Simulation summary

| formula | symmetry | case | functional | theoretical smallest direct gap [eV] | hole mass (harmonic mean over directions) [m_e] |
|---|---|---|---|---|---|
| GeH3BCl5NSi | P2_1/m | at 1 GPa | HSE06+D3(BJ) | 6.340 | 2.174 |